First-principles data

The B$_{\mathrm{N}}$ defect in zinc-blende BN (charge -1, spin 1/2, about C3v symmetry, nucleus: B with 4 N at 1.56 to 1.57 Å, 4.02 Å from the atom with the most spin, mean of 3 alike) was studied in HSE06 (remark: in a test radical the isotropic part was over 25% off the all-electron value), where its isotropic ¹¹B hyperfine coupling constant equals 9.66 MHz and its b(¹¹B) (A∥ = a + 2b) equals 1.59 MHz.